First-principles data

[vdW-DF2] CF2/Au(111), clean surface, associative (non-dissociative) adsorption at 0.86 nm⁻² (remark: may include a relaxation of the slab itself; the real surface's reconstruction is left out): closest bonding distance of adsorbate C to surface Au = 2.20 Å